DFT results

r2SCAN meta-GGA run on MgIn7 (Fm-3m) finished: formation energy = 0.0 eV/atom
PET-MAD-S 1.6 (machine-learned potential) run on ordered Ge0.5Sn0.5MoC (I-4m2) finished: minimum optical phonon frequency ω_min at the Γ point (imaginary modes negative) = -65.14 cm⁻¹
PET-OMat-S (machine-learned potential) run on LiSc4Ir2 (R-3m) finished: bulk elastic modulus = 95 GPa
mBEEF run on Y2ZrP3 (P-3m1) finished: volume per atom = 21 Å^3/atom